Relaxed structures from a DFT study of interstitial O near the interface of amorphous HfO2 on amorphous Al2O3

They can include metastable forms and reference structures, such as a clean host or a free molecule. Learned potentials proposed many of the starting structures, and made any amorphous part.

A periodic cell (Al52Hf40O159, charge -1, net moment 1 μB), relaxed in r2SCAN:
251
Lattice="11 0 0 0 11 0 0 0 23.3476" pbc="T T T"
Al 7.782 5.745 0.002
Al 3.309 7.173 0.021
O 0.76 4.527 0.151
Hf 0.046 6.565 0.262
Hf 1.196 9.514 0.329
Hf 4.703 2.299 0.438
O 2.423 0.179 0.521
O 9.675 3.087 0.508
O 3.758 5.464 0.526
O 7.11 7.268 0.632
Hf 8.173 1.847 0.806
Hf 4.507 10.001 0.983
Hf 8.053 8.962 1.089
O 1.743 7.622 1.167
O 10.026 8.223 1.157
O 4.42 7.835 1.332
O 8.596 10.986 1.456
O 7.474 4.983 1.6
O 0.994 1.953 1.674
O 6.302 9.84 1.816
O 5.059 3.756 1.946
Hf 5.355 5.824 1.852
O 4.402 1.14 2.002
O 10.178 5.633 2.011
Hf 0.067 3.779 2.157
O 0.848 9.899 2.324
O 7.041 1.763 2.584
O 3.407 9.928 2.657
Hf 2.337 0.73 2.755
O 1.633 4.435 3.051
Hf 2.88 7.988 3.087
Hf 10.634 8.398 3.151
O 8.425 9.056 3.172
O 3.888 6.271 3.319
Hf 8.431 5.269 3.353
Hf 7.352 10.907 3.399
O 9.536 3.478 3.53
O 6.577 6.464 3.491
Hf 5.281 2.62 3.652
O 1.135 7.23 3.697
O 3.463 1.837 4.119
O 9.414 6.98 4.16
O 7.072 3.954 4.332
O 1.249 0.846 4.434
O 8.966 0.563 4.464
O 4.508 4.224 4.587
Hf 2.611 5.124 4.624
Hf 7.456 7.936 4.733
O 6.35 9.737 4.748
Hf 8.38 2.502 5.047
O 3.206 8.469 4.981
O 10.745 9.177 4.991
O 6.459 1.513 5.089
Hf 10.757 0.125 5.494
O 1.882 3.486 5.551
Hf 5.724 5.544 5.606
O 7.761 6.024 5.698
O 5.754 7.562 5.872
O 4.169 0.216 6.003
O 1.342 6.043 6.042
Hf 2.636 1.605 6.108
O 10.06 5.077 6.092
Hf 10.54 7.17 6.067
Hf 4.612 9.246 6.07
O 10.275 2.088 6.18
O 8.563 8.586 6.231
O 3.832 5.777 6.522
O 1.395 0.009 6.823
O 4.322 2.778 6.893
O 8.088 3.17 6.894
Hf 0.624 4.105 7.009
Hf 5.614 1.197 7.174
O 0.916 8.194 7.301
O 9.877 10.623 7.411
O 7.702 0.822 7.466
O 6.301 4.995 7.473
Hf 8.434 5.108 7.465
Hf 7.903 9.832 7.575
Hf 2.549 6.936 7.686
O 5.861 10.106 7.691
O 1.6 2.431 7.816
O 9.607 6.909 7.838
O 3.691 8.68 7.884
Hf 9.388 1.802 8.086
Hf 0.622 9.912 8.349
O 10.042 3.809 8.411
O 1.537 5.264 8.386
O 3.773 0.738 8.523
Hf 4.83 4.058 8.495
O 5.868 2.315 8.876
O 10.987 0.828 9.342
O 4.084 5.905 9.276
O 8.34 9.23 9.36
O 8.348 5.495 9.502
Hf 4.272 9.988 9.489
Hf 2.181 1.611 9.586
O 3.242 3.45 9.719
O 2.079 10.316 9.737
O 2.112 7.265 9.876
Hf 9.369 7.323 9.863
O 10.929 8.689 9.9
O 8.817 2.173 9.976
O 5.76 8.488 10.021
Hf 2.201 5.194 10.293
O 5.847 0.025 10.449
O 5.887 4.147 10.423
Hf 9.483 4.058 10.545
O 0.755 3.821 10.563
Hf 5.476 2.071 10.9
Hf 4.558 7.119 10.852
O 10.432 6.05 11.037
O 3.649 1.257 11.127
Hf 7.213 9.651 11.074
O 3.586 8.911 11.214
Hf 10.218 0.821 11.273
Hf 1.483 8.829 11.31
O 8.303 7.856 11.48
O 1.259 1.464 11.57
O 8.342 0.185 11.779
O 3.152 6.03 11.981
O 10.118 2.69 12.089
O 8.135 4.421 12.053
Al 6.317 4.649 12.141
O 6.065 6.456 12.064
O 0.021 10.106 12.101
Al 0.826 3.178 12.22
O 4.785 3.638 12.174
O 6.616 1.966 12.621
Al 2.748 1.205 12.684
Al 10.708 6.272 12.782
O 1.074 7.451 12.842
Al 7.429 7.295 12.956
O 6.781 9.085 12.992
O 0.594 4.766 13.119
Al 8.184 1.303 13.314
O 2.144 10.502 13.253
O 2.186 2.883 13.36
O 4.295 0.669 13.588
O 9.036 6.332 13.572
Al 2.721 6.637 13.622
O 9.876 0.733 13.69
Al 0.372 10.67 13.882
Al 8.355 4.526 13.959
O 6.599 4.598 13.952
O 3.532 8.219 14.006
Al 5.688 1.568 14.114
Al 3.612 10.056 14.249
O 8.666 2.8 14.304
O 7.055 0.466 14.539
O 4.347 5.861 14.478
Al 1.52 4.094 14.668
O 6.734 7.304 14.739
Al 6.837 9.702 14.658
O 0.874 1.193 14.944
Al 10.245 2.109 14.939
Al 4.884 7.523 15.006
Al 5.335 4.576 15.131
O 1.934 5.853 15.066
O 10.837 9.625 15.21
O 5.184 9.506 15.31
O 5.239 2.743 15.401
O 10.861 3.793 15.387
O 8.235 9.16 15.604
O 8.448 5.196 15.814
O 3.147 10.881 15.77
Al 8.215 7.272 15.856
Al 2.228 1.381 16.03
O 2.448 3.231 15.979
O 9.991 7.069 16.207
O 9.658 1.198 16.335
Al 9.32 10.402 16.347
Al 10.264 5.181 16.445
Al 0.06 8.445 16.498
O 4.276 7.321 16.672
Al 2.312 6.273 16.801
O 5.831 4.88 16.876
Al 4.356 10.312 17.003
Al 5.527 2.366 17.175
O 1.629 7.928 17.152
Al 7.615 4.674 17.316
O 7.262 2.853 17.37
O 0.757 5.509 17.355
O 5.363 0.688 17.476
O 7.35 7.161 17.46
Al 8.525 1.65 17.565
O 10.347 9.683 17.633
O 8.015 10.975 17.602
O 2.516 1.574 17.744
Al 2.552 3.411 17.776
Al 5.604 7.603 17.788
O 3.204 5.182 17.919
O 9.63 4.396 17.968
O 5.49 9.308 18.019
O 2.947 10.086 18.183
O 4.427 3.162 18.421
Al 4.915 4.974 18.461
Al 2.116 8.67 18.682
Al 6.796 10.313 18.652
O 1.189 3.544 18.956
Al 0.178 5.037 19.02
O 9.146 2.059 19.136
O 7.621 5.14 19.055
Al 2.693 0.52 19.239
O 5.325 6.584 19.169
Al 7.994 7.013 19.248
Al 10.691 10.38 19.228
O 0.858 0.644 19.534
O 9.705 6.947 19.519
O 7.605 8.906 19.471
Al 8.828 3.858 19.58
O 0.691 9.005 19.687
O 3.064 7.927 19.936
O 1.105 6.266 19.968
O 6.703 0.45 20.101
Al 1.004 2.307 20.201
O 2.756 1.992 20.299
O 5.358 4.45 20.28
Al 3.98 3.218 20.391
O 9.456 10.786 20.394
Al 8.269 1.291 20.527
Al 0 7.576 20.465
O 3.788 10.653 20.526
O 10.274 4.244 20.552
Al 2.687 6.321 20.775
O 7.84 3.059 20.852
Al 5.733 6.114 20.981
O 7.262 7.017 20.984
O 2.982 4.544 21.119
Al 3.986 8.899 21.137
Al 7.249 8.758 21.184
Al 5.286 0.323 21.259
O 5.072 2.259 21.427
O 5.662 9.394 21.548
Al 6.392 3.511 21.644
O 4.327 6.982 21.715
O 0.489 2.429 21.911
Al 9.54 10.641 22.142
O 0.074 8.11 22.18
O 8.481 1.031 22.304
Al 10.382 3.889 22.354
O 6.409 5.123 22.409
O 1.943 6.366 22.425
O 8.381 9.325 22.433
O 9.444 5.559 22.727
O 3.121 8.981 22.775
Al 2.51 4.581 22.898
O 0.081 10.972 22.884
O 5.176 0.404 23.039
O 2.835 2.818 23.232
Al 1.356 1.571 23.282
O 6.63 2.746 23.295

A periodic cell (Al52Hf40O159, charge +1, net moment 1 μB), relaxed in r2SCAN:
251
Lattice="11 0 0 0 11 0 0 0 23.3476" pbc="T T T"
Al 7.784 5.75 -0.001
O 0.768 4.538 0.146
Hf 0.047 6.569 0.262
Hf 1.193 9.548 0.359
O 2.427 0.195 0.49
Hf 4.708 2.283 0.468
O 9.681 3.099 0.542
O 3.849 5.441 0.532
O 7 7.229 0.638
Hf 8.17 1.853 0.81
Hf 4.495 10.018 1.015
O 9.873 8.104 1.148
Hf 8 8.925 1.09
O 1.435 7.692 1.444
O 4.38 7.809 1.399
O 8.529 10.962 1.404
O 7.523 4.986 1.608
O 0.992 1.954 1.653
Hf 5.45 5.798 1.865
O 6.257 9.791 1.879
O 4.406 1.076 2.002
O 5.101 3.725 1.975
O 10.263 5.647 2.057
Hf 0.097 3.765 2.155
O 0.692 10.005 2.287
O 7.07 1.762 2.606
O 3.282 9.886 2.62
Hf 2.321 0.732 2.725
O 1.713 4.387 3.023
Hf 10.789 8.235 3.014
O 8.468 9.065 3.145
Hf 2.964 7.936 3.168
Hf 8.508 5.285 3.368
O 4.013 6.25 3.397
Hf 7.386 10.886 3.373
O 9.582 3.478 3.529
O 6.654 6.498 3.479
Hf 5.321 2.599 3.693
O 1.277 7.091 3.934
O 3.486 1.806 4.096
O 9.527 7.003 4.135
O 7.118 3.96 4.317
O 9.013 0.519 4.419
O 1.288 0.827 4.422
O 4.539 4.208 4.594
Hf 2.64 5.087 4.59
Hf 7.606 7.985 4.728
O 6.432 9.756 4.779
O 10.896 9.076 4.903
Hf 8.45 2.461 5.012
O 3.369 8.479 5.006
O 6.511 1.54 5.132
Hf 10.796 0.018 5.404
Hf 5.845 5.585 5.43
O 7.92 6.011 5.549
O 1.935 3.48 5.577
O 5.918 7.565 5.902
Hf 2.667 1.535 6.043
Hf 10.846 7.163 5.985
O 4.242 0.197 6.06
O 10.358 1.977 6.077
O 10.314 5.097 6.077
Hf 4.764 9.25 6.114
O 1.582 6.007 6.221
O 8.649 8.645 6.239
O 4.06 5.713 6.635
O 4.337 2.704 6.735
O 1.468 10.933 6.773
O 8.34 3.203 6.85
Hf 0.881 4.152 7.147
Hf 5.697 1.244 7.228
O 6.461 4.894 7.23
Hf 8.585 5.166 7.277
O 7.818 0.86 7.411
O 1.134 8.176 7.353
O 9.985 10.614 7.392
Hf 7.99 9.875 7.577
O 5.967 10.161 7.735
O 1.68 2.36 7.819
Hf 2.732 6.93 7.807
O 9.814 6.947 7.767
Hf 9.575 1.757 7.964
Hf 4.765 4.197 8.04
O 3.865 8.659 7.971
Hf 0.724 9.923 8.325
O 10.236 3.823 8.449
O 2.176 5.029 8.463
O 3.928 0.814 8.595
O 6.017 2.603 8.793
O 8.323 5.609 9.282
O 0.083 0.826 9.354
O 8.476 9.293 9.382
O 4.629 5.74 9.476
Hf 4.343 10.104 9.523
O 3.731 3.218 9.56
Hf 2.207 1.669 9.664
O 2.132 10.379 9.735
O 8.905 2.057 9.85
Hf 9.44 7.33 9.776
O 0.128 8.561 9.9
O 2.562 7.055 9.954
O 5.841 8.613 10.057
Hf 9.276 4.051 10.268
O 5.892 0.151 10.459
Hf 2.914 4.892 10.477
O 1.449 3.566 10.551
Hf 5.351 2.245 10.759
O 7.211 3.732 10.774
Hf 4.563 7.325 10.796
O 10.328 5.852 10.912
Hf 7.289 9.732 11.057
Hf 10.166 0.967 11.236
O 3.6 1.288 11.233
O 3.586 9.06 11.271
O 8.336 7.832 11.43
Hf 1.461 9.008 11.385
O 1.151 1.415 11.736
O 7.714 4.484 11.742
O 8.281 0.34 11.774
O 10.156 2.998 11.831
O 4.573 3.958 11.751
O 10.907 10.139 12.061
Al 0.894 3.232 12.181
O 3.377 6.087 12.224
O 5.923 6.611 12.194
O 6.362 2.021 12.639
Al 10.624 6.141 12.621
O 0.927 7.444 12.735
Al 2.676 1.196 12.763
Al 5.068 5.205 12.876
Al 7.425 7.317 12.898
O 6.898 9.126 12.978
O 0.732 4.832 13.06
Al 8.015 1.38 13.266
O 2.046 10.419 13.258
O 2.199 2.904 13.405
O 8.92 6.079 13.388
O 9.849 0.924 13.559
Al 2.398 6.751 13.584
O 4.144 0.657 13.721
Al 0.262 10.736 13.839
O 6.413 4.514 13.986
Al 5.561 1.561 14.149
O 3.387 8.161 14.085
O 8.597 2.895 14.162
Al 8.151 4.586 14.158
Al 3.514 10.011 14.306
O 6.984 0.503 14.53
O 4.426 5.717 14.527
Al 6.786 9.733 14.635
Al 1.516 4.104 14.678
O 6.73 7.29 14.725
O 0.816 1.205 14.94
Al 10.185 2.181 14.881
Al 4.829 7.51 15.005
O 1.934 5.872 15.085
O 5.126 9.456 15.232
O 10.706 9.682 15.166
O 10.802 3.864 15.325
Al 5.353 4.471 15.383
O 5.191 2.676 15.548
O 8.129 9.21 15.67
O 3.047 10.807 15.842
O 8.351 5.204 15.86
Al 8.124 7.367 15.93
O 2.371 3.222 16.015
Al 2.161 1.358 16.058
O 9.916 7.108 16.136
O 9.541 1.268 16.254
Al 10.212 5.217 16.445
Al 9.246 10.456 16.36
Al 0.002 8.497 16.465
O 4.238 7.26 16.66
Al 2.264 6.294 16.83
O 5.824 4.902 17.021
O 1.574 7.964 17.146
Al 4.261 10.292 17.084
Al 5.5 2.3 17.316
Al 7.613 4.713 17.443
O 0.676 5.572 17.38
O 7.217 2.869 17.466
O 7.313 7.127 17.507
O 7.993 0.027 17.637
O 5.341 0.616 17.584
Al 8.519 1.697 17.595
O 10.314 9.733 17.609
O 2.485 1.554 17.767
Al 2.504 3.391 17.81
Al 5.552 7.553 17.806
O 3.146 5.169 17.926
O 9.533 4.418 17.954
O 5.447 9.261 17.984
O 2.898 10.081 18.268
O 4.366 3.144 18.469
Al 4.834 4.956 18.545
Al 6.72 10.34 18.626
Al 2.044 8.666 18.715
O 1.111 3.566 18.94
Al 0.124 5.089 19.059
O 9.181 2.061 19.16
O 7.605 5.17 19.177
O 5.261 6.575 19.202
Al 10.633 10.394 19.234
Al 2.624 0.533 19.299
Al 7.986 7.041 19.295
O 7.567 8.924 19.444
O 0.795 0.659 19.545
O 9.709 6.926 19.507
Al 8.798 3.85 19.63
O 0.616 9.009 19.689
O 2.998 7.944 19.99
O 6.668 0.447 20.112
O 1.069 6.268 20.061
Al 0.908 2.335 20.198
O 2.669 2.026 20.322
O 5.294 4.44 20.314
O 9.405 10.76 20.412
Al 8.25 1.267 20.529
Al 3.905 3.224 20.472
Al 10.958 7.594 20.503
O 10.248 4.24 20.57
O 3.725 10.688 20.587
O 7.775 3.017 20.822
Al 2.654 6.348 20.848
Al 5.759 6.107 20.975
O 7.254 7.065 21.003
O 2.929 4.576 21.177
Al 7.217 8.81 21.166
Al 3.943 8.935 21.156
Al 5.261 0.33 21.283
O 5.02 2.255 21.466
O 5.621 9.41 21.527
Al 6.363 3.492 21.654
O 4.358 6.984 21.706
O 0.455 2.436 21.924
O 0.074 8.124 22.208
Al 9.514 10.639 22.17
O 8.494 1.058 22.304
Al 10.377 3.891 22.382
O 6.445 5.111 22.38
O 8.337 9.329 22.44
O 2.005 6.443 22.564
O 9.444 5.555 22.741
O 3.136 8.941 22.844
O 0.077 10.964 22.869
Al 2.528 4.591 22.965
O 5.207 0.392 23.063
Al 1.353 1.579 23.261
O 6.624 2.744 23.302
O 2.843 2.826 23.258
Al 3.505 7.144 23.324

A periodic cell (Al52Hf40O159, charge +2), relaxed in r2SCAN:
251
Lattice="11 0 0 0 11 0 0 0 23.3476" pbc="T T T"
O 0.77 4.53 0.148
Hf 0.058 6.561 0.249
Hf 1.196 9.533 0.356
O 2.43 0.184 0.502
Hf 4.702 2.283 0.464
O 9.681 3.1 0.542
O 3.847 5.432 0.54
O 7.017 7.227 0.639
Hf 8.171 1.854 0.812
Hf 4.502 10.011 1.006
O 9.906 8.113 1.146
Hf 8.021 8.917 1.084
O 1.462 7.677 1.439
O 4.392 7.79 1.402
O 8.53 10.962 1.417
O 7.534 4.984 1.598
O 0.985 1.939 1.653
Hf 5.47 5.798 1.845
O 6.266 9.78 1.866
O 4.412 1.086 2.012
O 5.107 3.728 1.987
Hf 0.099 3.756 2.144
O 10.279 5.657 2.064
O 0.722 9.98 2.302
O 7.089 1.764 2.639
O 3.312 9.879 2.627
Hf 2.307 0.705 2.719
O 1.722 4.365 3.015
Hf 10.827 8.188 3.01
O 8.475 9.052 3.142
Hf 3 7.925 3.158
Hf 7.393 10.867 3.349
Hf 8.513 5.285 3.357
O 4.06 6.237 3.432
O 9.576 3.477 3.523
O 6.673 6.504 3.468
Hf 5.303 2.582 3.68
O 1.327 7.041 3.915
O 3.474 1.776 4.106
O 9.543 6.993 4.148
O 7.102 3.969 4.307
O 8.995 0.512 4.434
O 1.256 0.839 4.415
O 4.503 4.176 4.614
Hf 2.609 5.107 4.578
Hf 7.614 7.985 4.724
O 6.441 9.76 4.783
O 10.929 9.054 4.892
Hf 8.43 2.462 4.99
O 3.37 8.477 5.005
O 6.484 1.564 5.162
Hf 5.828 5.588 5.393
Hf 10.781 10.992 5.389
O 7.912 6.013 5.549
O 1.914 3.489 5.578
O 5.926 7.567 5.898
Hf 2.635 1.53 6.029
Hf 10.804 7.168 6.01
O 4.223 0.196 6.072
O 10.336 1.977 6.075
O 10.296 5.09 6.102
Hf 4.769 9.244 6.105
O 1.549 6.014 6.239
O 8.678 8.646 6.229
O 4.051 5.75 6.607
O 4.311 2.709 6.735
O 8.326 3.2 6.846
O 1.449 10.931 6.765
Hf 5.696 1.246 7.202
Hf 0.881 4.156 7.153
O 6.427 4.885 7.203
Hf 8.554 5.164 7.277
O 7.805 0.859 7.434
O 1.11 8.186 7.366
O 9.974 10.621 7.387
Hf 7.984 9.87 7.568
O 5.962 10.164 7.722
O 1.667 2.349 7.819
Hf 2.717 6.948 7.792
O 9.789 6.946 7.78
Hf 9.571 1.755 7.951
Hf 4.709 4.237 8.019
O 3.861 8.663 7.964
Hf 0.709 9.934 8.33
O 2.275 4.989 8.422
O 10.235 3.812 8.46
O 3.958 0.838 8.598
O 5.991 2.629 8.781
O 8.305 5.607 9.285
O 0.05 0.84 9.365
O 8.467 9.295 9.375
O 4.672 5.726 9.5
Hf 4.343 10.102 9.516
O 3.735 3.208 9.567
Hf 2.196 1.683 9.674
O 2.126 10.41 9.718
O 8.878 2.058 9.85
Hf 9.43 7.342 9.783
O 2.572 7.018 9.923
O 0.124 8.569 9.91
O 5.837 8.621 10.054
Hf 9.285 4.073 10.265
O 5.886 0.152 10.456
O 1.443 3.584 10.543
Hf 2.933 4.888 10.479
Hf 5.338 2.234 10.767
O 7.25 3.627 10.756
Hf 4.569 7.322 10.792
O 10.322 5.86 10.91
Hf 7.285 9.737 11.061
O 3.59 1.281 11.235
O 3.565 9.054 11.24
Hf 10.154 0.973 11.257
O 8.339 7.845 11.437
Hf 1.447 9.027 11.403
O 1.144 1.43 11.731
O 4.593 3.958 11.749
O 7.629 4.5 11.674
O 8.268 0.35 11.779
O 10.147 3.015 11.824
O 10.895 10.153 12.068
Al 0.889 3.249 12.178
O 3.386 6.088 12.217
O 5.934 6.614 12.187
O 6.344 2.016 12.647
Al 10.623 6.148 12.622
O 0.93 7.452 12.725
Al 2.664 1.203 12.771
Al 5.087 5.206 12.877
Al 7.429 7.323 12.907
O 6.891 9.134 12.977
O 0.735 4.845 13.055
Al 8.003 1.383 13.279
O 2.04 10.419 13.252
O 2.197 2.916 13.397
O 8.916 6.071 13.373
O 9.847 0.935 13.557
Al 2.403 6.75 13.58
O 4.133 0.664 13.725
Al 0.257 10.743 13.852
O 6.426 4.518 13.984
O 3.39 8.163 14.073
Al 5.55 1.563 14.165
O 8.592 2.899 14.161
Al 8.161 4.592 14.174
Al 3.511 10.01 14.308
O 6.976 0.506 14.537
O 4.437 5.721 14.521
Al 6.784 9.736 14.64
Al 1.517 4.109 14.682
O 6.737 7.296 14.723
O 0.82 1.211 14.934
Al 10.184 2.188 14.886
Al 4.83 7.516 15.006
O 1.942 5.875 15.082
O 5.122 9.457 15.228
O 10.705 9.685 15.168
O 10.798 3.872 15.317
Al 5.362 4.478 15.386
O 5.189 2.685 15.552
O 8.128 9.215 15.672
O 3.044 10.807 15.842
O 8.355 5.211 15.865
Al 8.127 7.375 15.939
O 2.367 3.222 16.013
Al 2.159 1.36 16.064
O 9.919 7.112 16.133
O 9.54 1.271 16.254
Al 10.214 5.224 16.449
Al 9.244 10.458 16.369
Al 0.005 8.499 16.469
O 4.241 7.262 16.659
Al 2.269 6.297 16.83
O 5.829 4.908 17.024
O 1.578 7.966 17.146
Al 4.262 10.296 17.089
Al 5.502 2.304 17.321
O 0.682 5.572 17.376
O 7.218 2.874 17.465
Al 7.617 4.717 17.45
O 7.315 7.13 17.513
O 7.996 0.03 17.643
O 5.343 0.62 17.581
Al 8.519 1.701 17.599
O 10.316 9.735 17.611
O 2.491 1.556 17.768
Al 2.508 3.394 17.809
Al 5.553 7.556 17.809
O 3.152 5.171 17.924
O 9.537 4.422 17.957
O 5.451 9.264 17.983
O 2.901 10.083 18.269
O 4.369 3.147 18.474
Al 4.839 4.958 18.547
Al 6.723 10.341 18.631
Al 2.049 8.666 18.717
O 1.117 3.566 18.941
Al 0.131 5.088 19.057
O 9.176 2.067 19.165
O 7.608 5.171 19.184
O 5.264 6.578 19.207
Al 10.637 10.397 19.235
Al 2.628 0.533 19.301
Al 7.987 7.042 19.302
O 0.798 0.661 19.544
O 9.71 6.93 19.509
O 7.562 8.923 19.454
Al 8.802 3.853 19.637
O 0.621 9.013 19.69
O 3.004 7.944 19.992
O 6.67 0.449 20.118
O 1.074 6.269 20.056
Al 0.914 2.336 20.197
O 2.674 2.023 20.327
O 5.303 4.44 20.317
O 9.41 10.767 20.413
Al 8.252 1.271 20.535
Al 3.912 3.222 20.468
Al 10.964 7.596 20.498
O 10.256 4.241 20.569
O 3.731 10.683 20.59
O 7.789 3.024 20.843
Al 2.658 6.344 20.843
Al 5.76 6.106 20.979
O 7.258 7.061 21.017
O 2.935 4.572 21.175
Al 7.219 8.809 21.176
Al 3.949 8.931 21.159
Al 5.263 0.33 21.286
O 5.024 2.256 21.471
O 5.624 9.41 21.55
Al 6.365 3.494 21.659
O 4.359 6.982 21.712
O 0.453 2.429 21.924
O 0.089 8.123 22.206
Al 9.523 10.641 22.167
O 8.494 1.053 22.314
Al 10.379 3.884 22.375
O 6.436 5.112 22.394
O 8.353 9.326 22.442
O 2.005 6.431 22.56
O 9.453 5.554 22.739
O 3.139 8.934 22.852
O 0.084 10.962 22.878
Al 2.53 4.582 22.961
O 5.203 0.398 23.068
Al 1.349 1.565 23.259
O 6.622 2.745 23.315
O 2.836 2.817 23.259
Al 7.792 5.752 23.332
Al 3.5 7.134 23.327
